First-principles data

[DFT-r2SCAN] MgHgO2 [R-3m], at 4 GPa: volume per atom = 12.9 Å³ per atom
[DFT-PBEsol] Al₂ZrO₅ [Cmcm, #63], +1% equibiaxial strain in (001) (remark: without LO-TO splitting): highest-frequency Γ mode without LO–TO splitting = 828 1/cm
[PET-OMat-S (machine-learned potential)] Be2Hg5Te7 [R3m]: formation energy = -0.14 eV/atom
[vdW-DF-cx] In₂AsSb [Cm, #8]: formation energy = -0.12 eV/atom
[DFT (LDA)] V₄SiS₈ [F-43m, #216] (remark: doubtful: it includes the strain energy of another functional's geometry): formation energy = -1.10 eV/atom
[MACE-MPA-0 (machine-learned potential)] CuZn₂GaTe₄ [I-42m, #121], +1.6% equibiaxial strain in (100): volume per atom = 29.5 Å³ per atom
[SevenNet-0 (machine-learned potential)] Cd₂ZnTe₃ [P3m1, #156], +0.5% equibiaxial strain in (0001) (remark: without LO-TO splitting): highest-frequency Γ mode without LO–TO splitting = 157 1/cm
[DFT-r2SCAN] NbVSe5 [Pnma]: formation energy = -0.42 eV/atom
[r2SCAN+D3(BJ)] RbK₂AgO₂ [I4/mmm, #139]: formation energy = -1.09 eV/atom
[PET-OMat-S (machine-learned potential)] BeZnSi₂SbP₃ [P1, #1]: volume per atom = 19.9 Å³ per atom
[HSE12] Hf2Ru6B [Fm-3m]: volume per atom = 14.0 Å³ per atom
[HISS] Pt2CdGa2 [P-3m1]: volume per atom = 17.5 Å³ per atom